DFT results

Crystal & Symmetry & System & Functional & Result \\
\hline
zircon-type YAsO4 & I41/amd & (110) surface, 5.0 Å film & r2SCAN meta-GGA & mean distance to the closest neighbouring atom 1.794 angstrom; film thickness (nucleus to nucleus) 4.451 angstrom; minimum nearest-neighbour distance 1.687 angstrom \\
HfZrO4 & P21/c & (001) surface, 10.8 Å film & DFT (PBE) & mean distance to the closest neighbouring atom 2.023 angstrom; film thickness (nucleus to nucleus) 9.652 angstrom; minimum nearest-neighbour distance 1.960 angstrom \\
PtNiAl3 & P3m1 & (11-20) surface, 4.1 Å film & r2SCAN meta-GGA & mean distance to the closest neighbouring atom 2.464 angstrom; film thickness (nucleus to nucleus) 2.149 angstrom; minimum nearest-neighbour distance 2.440 angstrom \\
Fe2PBr & P4mm & 2D sheet, 2 layers & PBE+D3(BJ) & mean distance to the closest neighbouring atom 2.355 angstrom; vertical height h between the lowest and highest atoms 9.114 angstrom; mean spacing of neighbouring layers 5.766 angstrom \\
ordered Hf0.5Ti0.5C & Pmmn & (010) face, 4.5 Å film & DFT (PBE) & mean distance to the closest neighbouring atom 2.145 angstrom; film thickness (nucleus to nucleus) 2.236 angstrom; minimum nearest-neighbour distance 2.073 angstrom \\
AlGa5N6 & P31m & (10-10) face, 14.3 Å film & r2SCAN meta-GGA & mean distance to the closest neighbouring atom 1.897 angstrom; film thickness (nucleus to nucleus) 12.76 angstrom; minimum nearest-neighbour distance 1.835 angstrom \\
HfAlN2F & P-6m2 & (11-20) face, 8.3 Å film & DFT (PBE) & mean distance to the closest neighbouring atom 1.865 angstrom; film thickness (nucleus to nucleus) 9.264 angstrom; minimum nearest-neighbour distance 1.747 angstrom \\
RbC8 & P6/mmm & (10-10) face, 12.9 Å film & DFT (PBE) & mean distance to the closest neighbouring atom 1.625 angstrom; film thickness (nucleus to nucleus) 13.87 angstrom; minimum nearest-neighbour distance 1.433 angstrom \\
YGaPb & P-62m & (10-10) surface, 6.6 Å film & DFT (PBEsol) & mean distance to the closest neighbouring atom 2.866 angstrom; film thickness (nucleus to nucleus) 4.772 angstrom; minimum nearest-neighbour distance 2.838 angstrom \\
NiPtGeSi & Pmn21 & (100) face, 3.5 Å film & DFT (PBEsol) & mean distance to the closest neighbouring atom 2.358 angstrom; film thickness (nucleus to nucleus) 2.906 angstrom; minimum nearest-neighbour distance 2.318 angstrom \\
ordered InP0.5As0.5 & R3m & (11-20) face, 6.4 Å film & DFT (PBE) & mean distance to the closest neighbouring atom 2.591 angstrom; film thickness (nucleus to nucleus) 4.893 angstrom; minimum nearest-neighbour distance 2.544 angstrom \\
low quartz (SiO2) & - & (0001) face, 9.1 Å film & DFT (PBEsol) & mean distance to the closest neighbouring atom 1.603 angstrom; film thickness (nucleus to nucleus) 8.179 angstrom; minimum nearest-neighbour distance 1.529 angstrom \\
rocksalt AlN & - & (110) face, 8.6 Å film & DFT (PBEsol) & mean distance to the closest neighbouring atom 1.945 angstrom; film thickness (nucleus to nucleus) 7.071 angstrom; minimum nearest-neighbour distance 1.924 angstrom \\
SnPbTe2 & P4/mmm & (110) face, 12.7 Å film & r2SCAN meta-GGA & mean distance to the closest neighbouring atom 2.996 angstrom; film thickness (nucleus to nucleus) 9.891 angstrom; minimum nearest-neighbour distance 2.929 angstrom \\
WTeS & C2/m & 2D sheet, 1 layer & PBE+D3(BJ) & mean distance to the closest neighbouring atom 2.507 angstrom; vertical height h between the lowest and highest atoms 3.914 angstrom; a 3.328 angstrom; b-axis length 5.684 angstrom \\
1T-NbSe2 & - & 2D sheet, 1 layer & PBE+D3(BJ) & mean distance to the closest neighbouring atom 2.602 angstrom; vertical height h between the lowest and highest atoms 3.374 angstrom; a 3.431 angstrom \\